decomposition of chemisorbed or physisorbed CH2CHCH to surface-bound CHCHCH and H on Al/Rh-terminated RhAl(110)
functional: RPBE//rev-vdW-DF2
reaction barrier measured from the adsorbed reactant: 0.65 eV

the reaction Rh(acac)(cod)* → Rh(acac)* + cod* on Rh(211), acac: acetylacetonate, cod: 1,5-cyclooctadiene
functional: r2SCAN+rVV10//rev-vdW-DF2
remark: the same calculation in rev-vdW-DF2 missed its lab check; only an estimate, as no saddle converged; the slab's lower magnetic state isn't used
reaction barrier measured from the adsorbed reactant: 1.32 eV
energy of the activated complex relative to the reactant in the gas phase: -2.30 eV

dissociation of cyclo[CH2CH2CH2CH2CH]* into cyclo[CH2CH2CH2CHCH]* and H* on the Ni-terminated (100) slab of δ-Ni2Si (b < a < c)
functional: RPBE//rev-vdW-DF2
reaction barrier measured from the adsorbed reactant: 0.09 eV

the reaction SiCl3N(C(CH3)(NCH3))(CH3)* → SiCl2N(C(CH3)(NCH3))(CH3)* + Cl* on Si-terminated NiSi2(111)
functional: rev-vdW-DF2
remark: this method missed its lab check; a lower, chelated state may have been missed; the saddle is mainly another motion than the bond's breaking
reaction barrier measured from the adsorbed reactant: 0.29 eV

SiHF3(ads) → SiHF2(ads) + F(ads) on hexagonal MoSi2(10-11) (Si termination)
functional: rev-vdW-DF2
remark: this method missed its lab check
reaction barrier measured from the adsorbed reactant: 0.96 eV
energy of the activated complex relative to the reactant in the gas phase: 0.72 eV

dissociation step *CHCHC(CHC)CHC → *CCHCCHC + *C2H2 on the (111) facet of Ni
functional: RPBE//rev-vdW-DF2
reaction barrier measured from the adsorbed reactant: 0.90 eV

dissociation step *CHCHCHC → *CHCHC + *CH on the (10-11) facet of Ru
functional: optB88-vdW//rev-vdW-DF2
remark: the same calculation in rev-vdW-DF2 missed its lab check
reaction barrier measured from the adsorbed reactant: 0.79 eV

CH2CHCH(a) → CHCHCH(a) + H(a) on the Si-terminated (112) face of the tetragonal polymorph of WSi2
functional: optB88-vdW//rev-vdW-DF2
remark: the same calculation in rev-vdW-DF2 missed its lab check
reaction barrier measured from the adsorbed reactant: 1.46 eV

reaction Ti(CH3CH(CH3)O)* → Ti* + CH3CH(CH3)O* on Si-terminated C49-TiSi2(021) (axes a < c < b)
functional: RPBE//rev-vdW-DF2
remark: the saddle has no imaginary mode on a rigid slab
reaction barrier measured from the adsorbed reactant: 2.03 eV

reaction Ru(CH3NC(CH3)NCH2)(Me-amd)* → Ru(Me-amd)* + CH3NC(CH3)NCH2* on Al-terminated RuAl(100), Me-amd: N,N'-dimethylacetamidinate
functional: r2SCAN+rVV10//rev-vdW-DF2
remark: the same calculation in rev-vdW-DF2 missed its lab check; the barrier may be far too high, as the path may not begin at the reactant's lowest pose
reaction barrier measured from the adsorbed reactant: 1.57 eV

dissociation of adsorbed CH2CHCHCH into adsorbed CHCHCHCH and H on Mo(110)
functional: optB88-vdW//rev-vdW-DF2
remark: the same calculation in rev-vdW-DF2 missed its lab check
reaction barrier measured from the adsorbed reactant: 0.33 eV

reaction Hhfac* → hfac* + H* on Cu(111), Hhfac: hexafluoroacetylacetone (enol), hfac: hexafluoroacetylacetonate
functional: optB88-vdW//rev-vdW-DF2
remark: the same calculation in rev-vdW-DF2 missed its lab check
reaction barrier measured from the adsorbed reactant: 0.81 eV
energy of the activated complex relative to the reactant in the gas phase: 0.15 eV

the reaction Ir(EtCp)(cod)* → Ir(EtCp)* + cod* on Ir(211), cod: 1,5-cyclooctadiene
functional: RPBE//rev-vdW-DF2
remark: the barrier may be far too high, as the path may not begin at the reactant's lowest pose; the saddle is mainly another motion than the bond's breaking
reaction barrier measured from the adsorbed reactant: 2.24 eV
energy of the activated complex relative to the reactant in the gas phase: 1.63 eV

reaction Ru(acac)3* → Ru(CH3C(O)CC(CH3)O)(acac)2* + H* on Ru/Si-terminated CsCl-type RuSi(110), acac: acetylacetonate
functional: r2SCAN+rVV10//rev-vdW-DF2
remark: the same calculation in rev-vdW-DF2 missed its lab check; the barrier may be too low, as DFT didn't follow the whole path
reaction barrier measured from the adsorbed reactant: 0.92 eV
energy of the activated complex relative to the reactant in the gas phase: -0.48 eV

dissociation of adsorbed CH3CCHC into adsorbed CH2CCHC and H on Co(0001)
functional: rev-vdW-DF2
remark: this method missed its lab check
reaction barrier measured from the adsorbed reactant: 0.43 eV

reaction Ni(iPr-amd)2* → Ni(CH3CH(CH3)NC(CH2)NCH(CH3)CH3)(iPr-amd)* + H* on Ni/Si-terminated NiSi(111) precovered with 2.6 H per nm², 1.54 nm² cell, iPr-amd: N,N'-diisopropylacetamidinate
functional: rev-vdW-DF2
remark: this method missed its lab check on clean surfaces' barriers; the surface itself rearranges; the layer rearranges into a higher form than its reference, and a lower one may exist
reaction barrier measured from the adsorbed reactant: 1.08 eV

the reaction CH2NHC* → CH2NC* + H* on Si-terminated CoSi2(111)
functional: optB88-vdW//rev-vdW-DF2
remark: the same calculation in rev-vdW-DF2 missed its lab check
reaction barrier measured from the adsorbed reactant: 1.36 eV

dissociation of adsorbed CH3CHCH into adsorbed CH3CCH and H on W(110)
functional: RPBE//rev-vdW-DF2
remark: the saddle is mainly another motion than the bond's breaking
reaction barrier measured from the adsorbed reactant: 0.05 eV

dissociation of Mo(NH)F3* into MoF3* and NH* on Mo/N-terminated β-Mo2N(001)
functional: optB88-vdW//rev-vdW-DF2
remark: the same calculation in rev-vdW-DF2 missed its lab check
reaction barrier measured from the adsorbed reactant: 1.59 eV

dissociation of adsorbed AlH(CH3)F into adsorbed AlH(CH3) and an adsorbed F atom on Al-terminated γ-TiAl(110)
functional: optB88-vdW//rev-vdW-DF2
remark: the same calculation in rev-vdW-DF2 missed its lab check
reaction barrier measured from the adsorbed reactant: 0.46 eV
energy of the activated complex relative to the reactant in the gas phase: -1.35 eV

Al(C2H5)F2(a) → AlF2(a) + C2H5(a) at the Al-terminated Al3Ti(110) surface
functional: optB88-vdW//rev-vdW-DF2
remark: the same calculation in rev-vdW-DF2 missed its lab check; the top lies below the separated reactants or products
reaction barrier measured from the adsorbed reactant: 0.53 eV
energy of the activated complex relative to the reactant in the gas phase: -1.42 eV

reaction AlH2(hfac)* → AlH2* + hfac* on Al-terminated θ-CuAl2(001), hfac: hexafluoroacetylacetonate
functional: rev-vdW-DF2
remark: this method missed its lab check; DFT didn't follow the whole path
reaction barrier measured from the adsorbed reactant: 0.88 eV
energy of the activated complex relative to the reactant in the gas phase: -1.85 eV

dissociation of adsorbed Ti(CH2)(CH3) to adsorbed Ti(CH3) and CH2 on Si-terminated TiSi(210) (lattice constants b < c < a)
functional: RPBE//rev-vdW-DF2
reaction barrier measured from the adsorbed reactant: 0.73 eV

the reaction cyclo[CH(SiCl2)CHCHCHCH]* → cyclo[CH(SiCl)CHCHCHCH]* + Cl* on Si-terminated NbSi2(10-12)
functional: RPBE//rev-vdW-DF2
reaction barrier measured from the adsorbed reactant: 0.15 eV